Simulation summary

amorphous SiO2 with 4.1 OH/nm², reaction O-H* + Ru(acac)3 → O-Ru(acac)2* + Hacac (Ru(acac)3 = tris(acetylacetonato)ruthenium) at a full inhibitor layer of (dimethylamino)trimethylsilane (bound by SiMe3(NMe2) + H* → SiC3H9* + C2H7N; 2.8 per nm²), less one molecule per cell,, lateral cell area 1.45 nm², under 10 Pa of gas by transition-state theory on HSE06-D3(BJ)//r²SCAN+rVV10 (remark: not checked against measurements; from a constrained structure, not a true saddle; one patch of a glass that a learned potential made; the slab has a lower form; the top may be a constrained point on the way into the layer; with estimated vibrations) => log10 k_r (reverse reaction, k_r in s⁻¹) at 250 °C 3.8, log10 of the fraction of impinging molecules that react at 250 °C -20.6